{"formula": "hexagonal lanthanum sesquioxide", "case": "O-Ge pair (O_i–Ge_La), charge +2, spin 1/2, about C1 symmetry, nucleus: La with 7 O at 2.31 to 2.72 Å, 3.64 Å from the atom with the most spin", "xc": "HSE06", "Voronoi spin population of the atom [electrons]": 0.005, "site-projected net spin of s character (PAW sphere) [electrons]": 0.001, "integrated p spin density inside the atomic PAW sphere [electrons]": 0.003, "f-orbital spin population in the atom's PAW sphere [electrons]": 0.001}